Compound; Space group; Case; Theory; Remark; Result; experiment
TaVS5; Pm, #6; at 0.5 GPa; SCAN; -; mean density of states in a window of roughly ±0.2 eV centred on E_F 0.430 states/eV per atom; -
SrNb2C2; P2/m, #10; +2% biaxial strain in the (010) plane; r2SCAN; -; "mean density of states in a window of roughly ±0.2 eV centred on E_F 0.570 states/eV per atom; strain-induced change in total energy 12.70 meV atom⁻¹; average in-plane normal stress (+ tensile, − compressive) 5.353 GPa"; -
TaNbW2Mo2; Amm2, #38; +1.6% biaxial strain in the (100) plane; PBE; -; mean density of states in a window of roughly ±0.2 eV centred on E_F 0.488 states/eV per atom; -
B2 CoAl; Pm-3m; -; PBEsol; -; "mean density of states in a window of roughly ±0.2 eV centred on E_F 0.449 states/eV per atom; average v_F 3.089 10⁵ m/s"; -
Heusler FeCo2In; Fm-3m; at 3 GPa; PBE; doubtful; "mean density of states in a window of roughly ±0.2 eV centred on E_F 0.363 states/eV per atom; spin polarization near the Fermi level 15.49 %"; -
ZrCuSi2; P4/nmm, #129; -2% biaxial strain in the (001) plane; LDA (VWN); -; mean density of states in a window of roughly ±0.2 eV centred on E_F 0.389 states/eV per atom; -
Na; Im-3m; -; vdW-DF; -; "mean density of states in a window of roughly ±0.2 eV centred on E_F 0.430 states/eV per atom; average v_F 11.59 10⁵ m/s; G_VRH 4.11 GPa; Young's modulus (Voigt–Reuss–Hill average) 10.72 GPa; single-crystal elastic constant C11 11.83 GPa; single-crystal elastic constant C12 7.75 GPa"; shear modulus = 2.53 GPa, Young's modulus = 6.8 GPa (bcc, 298 K), C11 = 7 GPa (bcc, single crystal, 298 K), C12 = 6.33 GPa (single crystal, 298 K)
cubic LaTiO3; Pm-3m; +1.2% biaxial strain in the (001) plane; optB88-vdW; -; "mean density of states in a window of roughly ±0.2 eV centred on E_F 0.442 states/eV per atom; strain-induced change in total energy 3.202 meV atom⁻¹; average in-plane normal stress (+ tensile, − compressive) 3.848 GPa"; -
W7Mo; C2/m, #12; +0.5% biaxial strain in the (001) plane; PBE; -; "mean density of states in a window of roughly ±0.2 eV centred on E_F 0.494 states/eV per atom; strain-induced change in total energy 1.175 meV atom⁻¹; average in-plane normal stress (+ tensile, − compressive) 2.545 GPa"; -
PtPdGeSi; Pmn21, #31; -; PBEsol; -; mean density of states in a window of roughly ±0.2 eV centred on E_F 0.245 states/eV per atom; -
SrCaTa2O6; I-42m, #121; on the lattice of SrCaRu2O6; PBEsol; -; mean density of states in a window of roughly ±0.2 eV centred on E_F 0.265 states/eV per atom; -
MoTi2Si6; P-3m1, #164; at 5 GPa; PBE; -; mean density of states in a window of roughly ±0.2 eV centred on E_F 0.372 states/eV per atom; -